First-principles data

## WVO5 in Pmm2, biaxial ε∥ = +4.5%, (001) plane
DFT (r2SCAN) results
calculated band gap: 0.00 eV

## Ba2SrTi3O9 in Amm2, +1.2% biaxial strain in the (001) plane
DFT (PBEsol) results
calculated band gap: 2.06 eV

## Ti2SrPbO6 in Fm-3m
HSEsol results
calculated band gap: 3.08 eV
expt.: Pb0.5Sr0.5TiO3 (alloy): optical gap = 3.55 eV (film)

## CdS (cadmium monosulfide) in P-6m2
DFT (r2SCAN) results
calculated band gap: 0.00 eV
expt.: CdS (phase not stated): band gap = 2.4 eV (direct, bulk)

## Na2HCl in R-3m, -2.4% biaxial strain in the (0001) plane, other dimensions held
DFT (r2SCAN) results
calculated band gap: 4.75 eV

## AlGa3P2Sb2 in Fmm2
PBE+D3(BJ) results
calculated band gap: 0.23 eV

## CsTlCl3 (cesium thallium trichloride) in Fm-3m, -2% [111] uniaxial strain
HSE06@PBE results
calculated band gap: 1.64 eV
expt.: unstrained CsTlCl3 (double perovskite): band gap = 2.5 eV (indirect)

## TaVO4 in P-4m2, at a pressure of 4.5 GPa
DFT (PBEsol) results
calculated band gap: 0.00 eV

## Hf2ScKO6 in I-42m, at the lattice parameters of KScTi2O6
DFT (PBE) results
calculated band gap: 3.47 eV

## Mg2PbSeTe2 in Imm2
HSE06@PBE results
calculated band gap: 1.82 eV

## CrMgO2 in R-3m
DFT (r2SCAN) results
remark: not the ground state
calculated band gap: 0.00 eV

## Cd6SSe5 in P3m1
HSE06+D3(BJ) results
calculated band gap: 1.54 eV